Calculated properties

compound	space group	functional	result
Mn3Ni12Ga	P4/mmm	DFT (r2SCAN)	DOS(EF) 0.43 per eV per atom
PbAs2O6	P-31m	DFT (r2SCAN)	electric field gradient Vzz at Pb -16.1 ×10²¹ V/m²; Pb-site field-gradient asymmetry parameter 0.00; electric field gradient Vzz at As 1.28 ×10²¹ V/m²; As-site field-gradient asymmetry parameter 0.00; magnitude of e²qQ/h at the As site 9.66 MHz; highest As NQR frequency 4.83 MHz
HfMnGa	P63/mmc	DFT (r2SCAN)	electron occupation of the 5d subshell per hafnium atom 3.2; normalized first moment of the occupied Hf 5d projected density of states about EF -2.25 eV; electron occupation of the 3d subshell per manganese atom 5.6; normalized first moment of the occupied Mn 3d projected density of states about EF -2.87 eV; electron occupation of the 4s subshell per gallium atom 1.2; normalized first moment of the occupied Ga 4s projected density of states about EF -7.10 eV
K5BiCl8	I-4	r2SCAN+rVV10	Bi–Cl nearest-neighbor distance 2.81 Å; K–Cl nearest-neighbor distance 3.05 Å
Cs2InTiCl6	Immm	r2SCAN+U+rVV10	electron effective mass along a 2.8 mₑ
ScNbRu2	P4/mmm	DFT (r2SCAN)	volume 15.9 Å^3/atom
Mg2Pd3Zn2	Cmmm	DFT (r2SCAN)	(ρλ)_max (worst transport axis) 13.6 ×10⁻¹⁶ Ω m²
Ag15In4Sn	P4/mmm	DFT (r2SCAN)	interband contribution to ε2 at 3 eV 6.3; interband contribution to ε2 at 5 eV 3.9
Ba3Sb2O8	R-3m	r2SCAN + SOC	spin splitting ΔEVB 0.00 meV; α (VB spin splitting) 0.00 eV Å; conduction-band spin splitting Δc 0.00 meV; SOC-induced spin-splitting parameter α (conduction band) 0.00 eV Å
Mg3GaSn2	Cmmm	DFT (r2SCAN)	electron occupation of the 5p subshell per tin atom 3.4; normalized first moment of the occupied Sn 5p projected density of states about EF -2.94 eV
LiTl3Co2Cl8	P-3m1	r2SCAN+U+rVV10	abs(m_spin) on Co (SOC) 2.56 μB
CsLu2Cu3Se5	Cmcm	hybrid DFT (HSE06)	computed Eg 2.16 eV
Er2Fe12P7	Pm	DFT (r2SCAN)	Fe–P nearest-neighbor distance 2.19 Å; Er–P nearest-neighbor distance 2.78 Å
MgAl4S7	Pmn21	DFT (r2SCAN)	mean Mg Bader volume 7.5 Å^3; mean Al Bader volume 5.3 Å^3; mean S Bader volume 35.0 Å^3
Ba3Ti2S7	I4/mmm	DFT (r2SCAN)	energy separation between the two highest valence bands 0.00 eV
BaSnH2Cl8	P-1	r2SCAN+rVV10	density of states effective mass for electrons 1.0 mₑ; effective DOS Nc (T = 300 K) 2.5e+19 cm⁻³; energy difference between the first and second conduction bands 2.84 eV; hole mass 3.3 mₑ; effective hole mass for density of states calculations 3.6 mₑ; effective DOS Nv (T = 300 K) 1.7e+20 cm⁻³
Hf2NiPdCu2In2	P-4m2	DFT (r2SCAN)	perceptual lightness L* 71; colour parameter a* 5; b* 5; CIELAB chroma C* 7
CoO2	C2/m	r2SCAN+U+rVV10	electric field gradient Vzz at Co 12.5 ×10²¹ V/m²; Co-site field-gradient asymmetry parameter 0.79; magnitude of e²qQ/h at the Co site 126 MHz; highest Co NQR frequency 25.3 MHz; electric field gradient Vzz at O -2.58 ×10²¹ V/m²; O-site field-gradient asymmetry parameter 0.00
Cs3SbSeS3	R3c	r2SCAN+rVV10	volume 36.6 Å^3/atom
Y2NiZn16	R3m	DFT (r2SCAN)	formation enthalpy -0.28 eV atom⁻¹
TlTmSnBr6	P312	r2SCAN+rVV10 shifted to the HSE06 gap	n(E ⊥ c) at 589 nm 2.16; refractive index for 589 nm light polarised parallel to the c-axis 2.09
C16H38I2N4O2	P-1	r2SCAN+rVV10 shifted to the HSE06 gap	energy at which direct absorption first reaches 1 per micrometre 4.84 eV; computed blueshift of the absorption onset from the bandgap 0.03 eV; energy at which direct absorption first reaches 10 per micrometre 6.35 eV; α_direct at λ = 589 nm 0.00 per μm; theoretical maximum power conversion efficiency of a 0.5 μm thick solar cell from direct absorption 0.0 %
Ti3GaC	Pmmm	DFT (r2SCAN)	mean Ti Bader volume 11.8 Å^3; mean Ga Bader volume 23.4 Å^3; mean C Bader volume 13.1 Å^3
La6GeS5	C2/m	r2SCAN+rVV10	absorption cross section per particle volume (C_abs/V) for a small sphere immersed in water, 400 to 700 nm 22 μm²/μm³; absorption cross section per particle volume (C_abs/V) for a small sphere immersed in water, 700 to 1350 nm 21 μm²/μm³